DFT results

compound; symmetry; functional; specific isochoric heat capacity cv at T = 298 K [J/g·K]
triclinic Ba₂Te₃; #2; r²SCAN+rVV10; 0.187
orthorhombic CaBiGaB₂O₇; #35; DFT-r2SCAN; 0.439